Simulation summary

Within HSE06 hybrid DFT, Na2H2P2O7 (Fddd) is found to have a calculated energy band gap of 7.2 eV.
Within r2SCAN+U+rVV10, MnNa2I2Br2 (Cmmm) is found to have a calculated energy band gap of 3.2 eV.